Simulation summary

InGaZnO4 with an amorphous structure, O atom (bonded to 1 In, 2 Ga and 1 Zn; 3.36 Å from the defect) at an O vacancy holding one H (charge +1; as H on metal; the missing O was bonded to 1 In, 1 Ga and 2 Zn; nearest metals Ga at 2.0 Å, Zn at 2.2 Å, Zn at 2.4 Å, In at 3.0 Å and Ga at 3.1 Å) by r²SCAN (remark: not checked against measurements; a learned potential made the glass; without the cell's charged background, about 0.2 eV higher per unit of positive charge; with the core hole its sign may differ) → initial-state O 1s binding-energy shift (relative to its element's mean in the defect-free film) 0.96 eV, initial-state O 1s binding-energy shift (relative to the same atom without the defect) 0.51 eV
a-SiO2 slab with 4.1 surface OH per nm², reaction OH* + BuPO3H2 → O2P(OH)Bu* + H2O (BuPO3H2 = butylphosphonic acid), lateral cell area: 1.45 nm² by rev-vdW-DF2//r²SCAN+rVV10 (remark: r2SCAN+rVV10 missed its lab check on barriers; one patch of a glass that a learned potential made; the slab has a lower form) → activation barrier (from the adsorbed state) 1.00 eV, transition-state energy (relative to the separated reactants) -0.52 eV
Si (silicon), W interstitial, neutral charge state by r²SCAN + T-matrix and Boltzmann transport (remark: this method missed its lab check; rough, as it's largely extrapolated to long waves) → lattice thermal conductivity at 300 K (1e21 defects/cm³) 13.8 W/(m K)
a-HfO2 slab with 6.7 surface OH per nm², reaction O-H* + Hf(OtBu)4 → O-Hf(OtBu)3* + tBuOH (Hf(OtBu)4 = tetrakis(tert-butoxo)hafnium) at a full inhibitor layer of ethanol (bound by EtOH + OH* → C2H5O* + H2O; 5.9 per nm²), lateral cell area: 1.19 nm² by HSE06-D3(BJ)//r²SCAN+rVV10 (remark: not checked against measurements; a lower path may exist; crowded by its periodic images; from a constrained structure, not a true saddle; one patch of a glass that a learned potential made) → activation barrier (from the adsorbed state) 5.82 eV